- PtAg3 in Pm-3m, (311) surface, 4.8 Å film: optB88-vdW (remark: doubtful: it includes the strain energy of another functional's geometry) E<sub>surf</sub> 1.39 J/m^2
- MnCu<sub>3</sub>In<sub>4</sub> in I4/mmm, tetragonal: DFT (r2SCAN) (remark: doubtful) density of states within about 0.4 eV of the Fermi energy 0.304 states/eV per atom, spin polarisation near the Fermi level 5.43 %, maximum phonon frequency at Γ (simulation cell) 209.0 cm⁻¹, highest spin magnetic moment among all atomic sites 3.493 Bohr magnetons
- L21 GdAu<sub>2</sub>In: DFT (PBEsol) density of states within about 0.4 eV of the Fermi energy 0.558 states/eV per atom, spin polarisation near the Fermi level -33.85 %, highest spin magnetic moment among all atomic sites 6.982 Bohr magnetons
- ScHfPt in Pnma, neutral Pt vacancy, 24-atom cell, from the pure elements: DFT (r2SCAN) E<sub>f</sub> 4.60 eV